With r2SCAN+rVV10, we obtain for tetragonal CaIn2S4 (space group I-4) a net spin moment of 0.00 μ_B/atom.
With r²SCAN, we obtain for AcRh2Ge2 (space group P4/nmm) a net spin moment of 0.00 μ_B/atom.
Calculations on tetragonal Al2WO6 (space group P42/mnm) with r²SCAN yield a net spin moment of 0.00 μ_B/atom.
Calculations on monoclinic Zr8TiNbZn2Sb4 (space group C2) with r2SCAN+rVV10 (remark: the magnetic order is undecided) yield a net spin moment of 0.00 μ_B/atom.
Calculations on WTcIr2 (space group Cmcm) with r²SCAN yield a net spin moment of 0.00 μ_B/atom.
Calculations on triclinic La7ThTa7SiO32 (space group P1) with PBEsol yield a net spin moment of 0.00 μ_B/atom.
With r²SCAN, we obtain for tetragonal PaNTe (space group P4/nmm) a net spin moment of 0.00 μ_B/atom.
With r²SCAN, we obtain for cubic KLiBaSrH6 (space group F-43m) a net spin moment of 0.00 μ_B/atom.
With r²SCAN, we obtain for NaCaPO4 (space group Pnma) a net spin moment of 0.00 μ_B/atom.
Calculations on cubic In4AsP3 (space group P-43m) with HSE06+D3 yield a net spin moment of 0.00 μ_B/atom.
With HSE06, we obtain for monoclinic Ga8Al7PbAs15S (space group Cm) a net spin moment of 0.00 μ_B/atom.
Calculations on Cu11ZnGa4 (space group Cmm2) with r²SCAN yield a net spin moment of 0.00 μ_B/atom.
With r²SCAN, we obtain for hexagonal MoOsB4 (space group P-6m2) a net spin moment of 0.00 μ_B/atom.
Calculations on orthorhombic MoIrSi (space group Pnma) with r²SCAN yield a net spin moment of 0.00 μ_B/atom.
With r2SCAN+rVV10, we obtain for rhombohedral KY2ThSb2Te2 (space group R3m) a net spin moment of 0.00 μ_B/atom.
Calculations on Y6Ti17O43 (space group F-43m) with r²SCAN yield a net spin moment of 0.00 μ_B/atom.
Calculations on orthorhombic LaDyO3 (space group Pnma) with r2SCAN+rVV10 (remark: 4f moments left out) yield a net spin moment of 0.00 μ_B/atom.
Calculations on triclinic EuHf6WO16 (space group P1) with r²SCAN (remark: the magnetic order is undecided) yield a net spin moment of 0.29 μ_B/atom.
With r²SCAN, we obtain for Tl2TeO3 (space group Pban) a net spin moment of 0.00 μ_B/atom.
With r²SCAN, we obtain for tetragonal Gd2YAl3Si2O10N2 (space group I41/a) (remark: the magnetic order is undecided) a net spin moment of 0.00 μ_B/atom.
With r2SCAN+rVV10, we obtain for tetragonal Fr2HgO2 (space group I4/mmm) a net spin moment of 0.00 μ_B/atom.
Calculations on rhombohedral CaNi4O8 (space group R-3m) with r2SCAN+U+rVV10 yield a net spin moment of 0.00 μ_B/atom.
Calculations on Pd5Cd (space group C2/m) with LDA yield a net spin moment of 0.00 μ_B/atom.
Calculations on cubic Pt7Ge (space group Fm-3m) with r²SCAN yield a net spin moment of 0.00 μ_B/atom.
Calculations on ZrV2O7 (space group Pa-3) with HSE06 yield a net spin moment of 0.00 μ_B/atom.
With r2SCAN+rVV10, we obtain for Ba2PCl (space group R-3m) a net spin moment of 0.00 μ_B/atom.
With r²SCAN, we obtain for orthorhombic TiF2 (space group Pnma) a net spin moment of 0.00 μ_B/atom.
Calculations on orthorhombic BaPd5 (space group Pnma) with r²SCAN yield a net spin moment of 0.00 μ_B/atom.
With r²SCAN, we obtain for monoclinic Zr7Sn16TcO47F (space group Cm) (remark: the magnetic order is undecided) a net spin moment of 0.06 μ_B/atom.
Calculations on tetragonal Os3Ga2Ge3 (space group P-4n2) with r²SCAN yield a net spin moment of 0.00 μ_B/atom.
Calculations on spinel MgIn2S4 with r2SCAN+rVV10 yield a net spin moment of 0.00 μ_B/atom.
With r²SCAN, we obtain for hexagonal ScFe6Sn5Ge (space group P-6m2) a net spin moment of 0.00 μ_B/atom.